hexagonal TaW2N3 in P-6m2 | DFT-r2SCAN | atomic volume 10 Å^3/atom